DFT results

With r²SCAN, we obtain for Ca2InSi (Amm2) an interband contribution to ε2 at 0.5 eV of 1.8, an interband contribution to ε2 at 0.75 eV of 3.5, an interband contribution to ε2 at 1 eV of 8.8, an interband contribution to ε2 at 1.25 eV of 7.8, an interband contribution to ε2 at 1.5 eV of 12 and an interband contribution to ε2 at 2 eV of 20. Calculations on Hf2CuN (Cmcm) with r²SCAN yield an interband contribution to ε2 at 3 eV of 11 and an interband contribution to ε2 at 5 eV of 7.0. With r²SCAN, we obtain for Pd9PtIn2 (P4/mmm) an interband contribution to ε2 at 3 eV of 10 and an interband contribution to ε2 at 5 eV of 6.0. Calculations on Hf2RhPd (C2/m) with r²SCAN yield an interband contribution to ε2 at 3 eV of 13 and an interband contribution to ε2 at 5 eV of 13. Calculations on BaRhZn2 (Cmcm) with r²SCAN yield an interband contribution to ε2 at 3 eV of 8.6 and an interband contribution to ε2 at 5 eV of 4.2. Calculations on Sr2MgIn3Al4 (P-4m2) with r²SCAN yield an interband contribution to ε2 at 0.5 eV of 35, an interband contribution to ε2 at 0.75 eV of 24, an interband contribution to ε2 at 1 eV of 15, an interband contribution to ε2 at 1.25 eV of 22, an interband contribution to ε2 at 1.5 eV of 23 and an interband contribution to ε2 at 2 eV of 33. With r²SCAN, we obtain for Y2ScZrN4 (P2/m) an interband contribution to ε2 at 0.5 eV of 0.17, an interband contribution to ε2 at 0.75 eV of 2.3, an interband contribution to ε2 at 1 eV of 1.0, an interband contribution to ε2 at 1.25 eV of 0.36, an interband contribution to ε2 at 1.5 eV of 0.20 and an interband contribution to ε2 at 2 eV of 0.11. With r²SCAN, we obtain for SrCu2Ga (R-3m) an interband contribution to ε2 at 3 eV of 3.8 and an interband contribution to ε2 at 5 eV of 4.5.